Simulation summary

r²SCAN on r²SCAN+rVV10 geometries run on bare CoSi2(111), ending in a Si-Co-Si trilayer, O atom (bonded to 2 Si and Co of the surface) of reacted O3 (split into 2 × O (on Si) and O (on Co and Si)), coverage 0.91 per nm² (remark: other products may be lower) finished: Bader charge on O in the ground state = -1.58 e, Bader atomic charge q(O) in the core-hole final state, hole charge counted = -0.98 e, gain in QTAIM electron population of the adsorbate due to the core hole (exaggerates the charge transfer) = 0.42
HSE06 on r²SCAN geometries run on a-GaZnO (Ga:Zn = 2:1), Zn atom (bonded to 5 O; to 4 O without the defect; 3.78 Å from the defect) at interstitial H (charge -1; as H on metal; nearest metals Ga at 1.7 Å, Ga at 1.8 Å, Ga at 3.2 Å, Ga at 3.3 Å and Ga at 3.6 Å) (remark: such values missed their lab check; a learned potential made the glass; usually not the lowest form at this charge; includes a lasting rearrangement of the glass; the sign means little, as η is near 1) finished: ⁶⁷Zn quadrupolar coupling constant C_Q = -24.5 MHz
rev-vdW-DF2 run on splitting of adsorbed C₂H₅ into adsorbed CH₃CH and one hydrogen adatom on the silicon-terminated (101̄1) plane of hexagonal MoSi₂ (remark: this method missed its lab check) finished: activation energy (E_a) relative to the adsorbed reactant state = 0.77 eV
B2GP-PLYP-D3(BJ)//ωB97X-D3(BJ) run on gas-phase dissociative ionization e⁻ + Al(iPr)2 → Al(iPr) + iPr⁺ + 2 e⁻ (remark: not checked against measurements) finished: thermochemical threshold E_th(0 K) = 8.77 eV
ωB97M-V/SMD//B3LYP-D4 run on first transition state for Si-N bond cleavage in the silicon nitride cluster model SiF₃-NH₂ by HF in water, 3 further explicit waters, etchant at 1 mol/L, associative path; at this point: Si-F forms and 2 H transfers finished: Si–N(leaving group) Wiberg bond index = 0.84, IAO-derived charge of the silicon center = 2.05 e, IAO charge on the leaving N = -1.04 e, forming-bond Si–F Wiberg index = 0.15
r²SCAN on HSE06 geometries run on theta-Al₂O₃, complex of a vacancy on the O sublattice and a vacancy on the Al sublattice, charge +1, spin 1, on the Al site with 4 O at a mean 1.77 Å and the O site with 3 Al at a mean 1.83 Å, about C1 symmetry, nucleus: O with 3 Al at 1.79 to 1.93 Å, 3.07 Å from the atom with the most spin (remark: in a test radical the isotropic part was over 25% off the all-electron value) finished: Fermi contact hyperfine coupling a_iso of ¹⁷O = -35.9 MHz, anisotropic ¹⁷O hyperfine coupling constant b (A∥ = a + 2b) = -38.4 MHz
harmonic transition-state theory on RPBE//rev-vdW-DF2 run on reaction Ti(CH3)* + H* → Ti* + CH4* on Al-terminated γ-TiAl(110) (remark: the saddle is only one stage's, and another may be higher; DFT didn't follow the whole path) finished: log10 k_b (s⁻¹ per site, unit coverages) at 300 °C = 7.1
rev-vdW-DF2//r²SCAN+rVV10 run on non-crystalline Si₃N₄ with 4.3 surface NH₂ and 4.3 surface NH per square nanometer, reaction [C5H7O2]* + HfCp2Cl2 → Cl* + [C5H7O2]Hf(C5H5)2Cl (HfCp2Cl2 = dichlorobis(cyclopentadienyl)hafnium) at a full inhibitor layer of acetylacetone (enol) (bound by Hacac + NH2* → C5H7O2* + NH3; 3.4 per nm²), less one molecule per cell,, slab cell with a surface area of 1.16 nm² (remark: not checked against measurements; a higher saddle may lie on the way; from a constrained structure, not a true saddle; its edge-sharing tetrahedra may be unusually reactive; one patch of a glass that a learned potential made; the slab has a lower form) finished: TS energy relative to separated reactants = 2.84 eV, energy barrier with respect to the adsorbed state = 3.75 eV
HSE06 run on peroxide defect formed by hole self-trapping (charge state +2) in amorphous In-Ga-Zn-O (In:Ga:Zn = 10:1:1), on atoms within a few Å of an O site at the VBM, initially bonded to Zn (1.99 Å), In (2.00 Å) and In (2.05 Å), E_F at the CBM, relative to the pristine film (remark: a learned potential made the glass; not checked against measurements, and a related check on crystals missed; one site in one model; includes a lasting rearrangement of the glass) finished: formation energy in charge state +2 = 2.54 eV
PBEsol run on BaSn5 [P6/mmm], r2SCAN structure finished: ρλ along the a axis at constant λ = 10.1 ×10⁻¹⁶ Ω m², (ρ₀λ)_c, constant mean free path = 32.0 ×10⁻¹⁶ Ω m², ρλ product (constant mean free path, from the direction-averaged conductivity) = 13.0 ×10⁻¹⁶ Ω m²
RPBE-D3//r²SCAN+rVV10 run on NF₃ on unpassivated amorphous InGaZnO₄, undissociated, 0.86 molecules/nm² (remark: not checked against measurements; one small patch, and a learned potential made the glass; at best metastable, as a reacted form is lower in r2SCAN+rVV10) finished: ΔE_ads (negative means binding) = -0.21 eV
HSE06 ΔSCF on r²SCAN geometries run on wurtzite GaN [P63mc], F on N's site next to interstitial H, charge +1, atom: F with 2 Ga at 1.93 to 1.94 Å, part of the defect (remark: such values missed their lab check, which had only other elements) finished: ΔE_B(F 1s) relative to F_N (q = +2) = -1.19 eV
CCSD(T)//PBE0-D3(BJ) run on gas-phase reaction Zn(OMe)2 → ZnH(OMe) + HCHO (remark: not checked against measurements) finished: reaction enthalpy ΔH_r at T = 298 K = 101.2 kJ mol⁻¹
PBE0-D3(BJ)/SMD//B3LYP-D4 with no outer waters run on the aqueous equilibrium [Si(OH)4] + C6H6O ⇌ [Si(C6H5O)(OH)3] + H2O, ligand, in any protonation state: phenolate (remark: not checked against measurements, and ωB97M-V/SMD's mean absolute error on binding constants is 8.1 log units) finished: log10 equilibrium constant (25 °C) = -3.8
PBE0-D3(BJ)/SMD//B3LYP-D4 with 12 explicit outer waters run on conversion of [Hf(OH)₆]²⁻ and HF to [HfF(OH)₅]²⁻ and H₂O in the aqueous phase (remark: not checked against measurements, and ωB97M-V/SMD's mean absolute error on binding constants is 1.8 log units; a structure keeps a stray imaginary mode) finished: log10 equilibrium constant (25 °C) = 8.9
LAK on r²SCAN geometries run on non-crystalline In–Ga–Zn oxide with [In]:[Ga]:[Zn] = 1:1:2, O atom (bonded to 2 In, 1 Ga and 1 Zn; to 2 In and 1 Ga without the defect; 3.34 Å from the defect) at an O vacancy (charge 0; the missing O was bonded to 3 In and 1 Zn; nearest metals In at 1.8 Å, Zn at 1.8 Å, In at 2.2 Å, In at 2.9 Å and Zn at 3.7 Å) (remark: such values missed their lab check; a learned potential made the glass) finished: oxygen-17 quadrupolar coupling C_Q = 3.87 MHz
PBEsol run on ZrSiTe [P4/nmm, #129], r2SCAN-relaxed structure (remark: without dispersion, so weakly bound layers or chains may lie too far apart) finished: ρλ along the a axis at constant λ = 20.6 ×10⁻¹⁶ Ω m², (ρ₀λ)_c, constant mean free path = 153 ×10⁻¹⁶ Ω m², ρλ product (constant mean free path, from the direction-averaged conductivity) = 29.0 ×10⁻¹⁶ Ω m²
r2SCAN run on HfO₂ in the monoclinic P21/c phase with cation-site fractions of 6.25% Y and 3.12% Ti and a compensating O-site vacancy fraction of 1.56%, cell and ions relaxed to zero stress, single Hf₂₉Y₂TiO₆₃ SQS cell (remark: not checked against measurements) finished: direction-averaged optical permittivity = 4.52
rev-vdW-DF2//PBE0-D3(BJ) run on the gas-phase reaction Al(N(CH3)2)F2 → AlF2 + N(CH3)2 (remark: not checked against measurements) finished: reaction enthalpy Δ_rH at T = 298 K = 359.8 kJ mol⁻¹
DD-PBE0 on HSE06 geometries run on monoclinic HfO₂ [P2₁/c, #14], complex of an O interstitial and a substitutional Si impurity at the Hf site, charge +1, spin 1/2, about C1 symmetry, nucleus: Si with 6 O at 1.72 to 1.88 Å, part of the defect, 1.83 Å from the atom with the most spin finished: spin-up minus spin-down electron count in the atom's Voronoi cell = -0.007 electrons
scalar-relativistic LDA run on free pair of neutral nitrogen and tungsten atoms, head-on impact, CM-frame energies, lowest electronic state obtained (remark: not checked against measurements; lacks spin-orbit coupling, which matters here) finished: apsis of the collision at 1 eV = 1.263 Å, apsis of the collision at 3 eV = 1.235 Å, apsis of the collision at 10 eV = 1.160 Å, apsis of the collision at 30 eV = 1.033 Å, apsis of the collision at 100 eV = 0.845 Å
PBEsol run on wurtzite GaN with Y on 8.33% of the cation sites, (0001) film at -2% biaxial strain, one quasi-random Ga44Y4N48 cell (remark: not checked against measurements) finished: static dielectric tensor component ε_11 = ε_22 at constant strain (3 ∥ c) = 10.24, static relative permittivity ε_r along c at constant strain = 11.75
RPBE-D3//r²SCAN+rVV10 run on BCl₃ adsorbed at the bare (1̄11) face of monoclinic ZrO₂, undissociated, 0.75 molecules/nm² (remark: not checked against measurements) finished: ΔE_ads (negative means binding) = -2.24 eV
r2SCAN run on α-Ge, complex of O in an interstitial position and a substitutional S impurity, at the measured lattice, charge 0, C1 symmetry finished: O–Ge separation averaged over 2 neighbours of the defect's oxygen atom (64-site supercell, single-k-point sampling) = 1.773 Å, S–Ge separation averaged over 2 neighbours of the defect's sulfur atom (64-site supercell, single-k-point sampling) = 2.329 Å, total spin magnetic moment = 0 Bohr magnetons
HSE06 on r²SCAN geometries run on a-InZnO (In:Zn = 2:1), In atom (bonded to 5 O; 3.75 Å from the defect) at interstitial H (charge -1; as H on metal; nearest metals Zn at 1.7 Å, In at 1.8 Å, Zn at 3.0 Å, In at 3.2 Å and In at 3.3 Å) (remark: such values missed their lab check, which had only other elements; a learned potential made the glass; usually not the lowest form at this charge) finished: ¹¹⁵In NQCC (C_Q) = 288 MHz
PBEsol on rescaled r²SCAN geometries run on RhAl [Pm3̄m, #221], freestanding 4 nm (110) film, thickness of 19 atomic planes (remark: not checked against measurements) finished: formation energy per atom relative to the parent bulk crystal at 0 K = 0.083 eV atom⁻¹, energy relative to bulk, normalised to the nominal surface area (T = 0 K) = 2.01 J m-2
rev-vdW-DF2 run on Mo(EtCp) adsorbed on Mo(110) finished: shortest bond between an Mo atom of the adsorbate and an Mo atom of the surface = 2.40 Å, shortest H-Mo distance (adsorbate H, surface Mo) = 2.07 Å, shortest C-Mo distance (adsorbate C, surface Mo) = 2.19 Å, r_max(C–C), adsorbate-internal bonds = 1.52 Å, d(C–H) in the adsorbate = 1.15 Å, d(Mo–C) in the adsorbate = 2.51 Å
CCSD(T)//ωB97X-D3(BJ) run on gas-phase negative ion formation via e⁻ + RhOBr → RhO + Br⁻ (remark: not checked against measurements; some of this molecule's thresholds have a large triples correction) finished: thermochemical threshold E_th(0 K) = -0.44 eV
r²SCAN on r²SCAN+rVV10 geometries run on Zr dopant on the Hf site at the 180° (010) domain wall in orthorhombic Pca2_1 HfO₂, with the tetragonal pattern kept and the polar layers in register, at -1% biaxial strain across the polar axis, charge 0, defect at (0, 0, 0) of the non-polar parent's cell, one defect per 53 Å² of wall, wall moving with oxygen staying in its cation tetrahedron (remark: not checked against measurements) finished: E_a for the wall step through the defect, easier direction = 0.184 eV, E_b (wall step through the defect, harder direction) = 0.221 eV, overall DW propagation barrier across the defect site (easier direction) = 0.268 eV, overall barrier to wall passage through the defect, higher-barrier direction = 0.271 eV, energy barrier for moving the defect-free domain wall over the same wall area = 0.235 eV
r²SCAN ΔSCF on r²SCAN+rVV10 geometries run on bare NiSi(010), in the setting Pnma, whose b is the shortest axis, Se atom (bonded to Si and 2 Ni of the surface) of reacted H2Se (split into Se (on Ni and Si) and 2 × H (on Si)), coverage 0.89 per nm² (remark: its lab check passed, but had no case like this; the thin slab distorts; the surface is metastable, as it has a lower form; its calibration, in a metal, may not carry over; other products may be lower) finished: binding energy E_b of the selenium 3d5/2 level with respect to the Fermi energy after calibration to one experimental line = 53.69 eV
CCSD(T)//ωB97X-D3(BJ) run on gas-phase dissociative ionization e⁻ + BMe(NH2)2 → B(NH2)2⁺ + CH3 + 2 e⁻ (remark: not checked against measurements) finished: thermochemical threshold E_th(0 K) = 10.28 eV
LAK on r²SCAN geometries run on non-crystalline In–Ga–Zn oxide with [In]:[Ga]:[Zn] = 1:4:1, Ga atom (bonded to 5 O; 3.51 Å from the defect) at interstitial H (charge -1; as a hydroxyl; nearest metals Ga at 2.6 Å, In at 2.7 Å, In at 2.8 Å, In at 2.9 Å and Zn at 2.9 Å) (remark: such values missed their lab check; a learned potential made the glass; metals trap two of the electrons, and in HSE06 such forms are almost never as stable as charge +1; includes a lasting rearrangement of the glass; the sign means little, as η is near 1) finished: ⁷¹Ga QCC (C_Q) = -15.2 MHz